C14 Laves phase Ru2Lu | r2SCAN | d_NN(Ru–Ru) 2.51 Å | nearest-neighbour bond length d(Lu–Ru) 3.05 Å
orthorhombic Sr-Ag-In compound Sr2AgIn5 (space group Cmcm) | r2SCAN | Sr 4d projected DOS at the Fermi level (states/eV per Sr atom) 0.43 | Ag 4d projected DOS at the Fermi level (states/eV per Ag atom) 0.029 | In 5s projected DOS at the Fermi level (states/eV per In atom) 0.054 | In 5p projected DOS at the Fermi level (states/eV per In atom) 0.31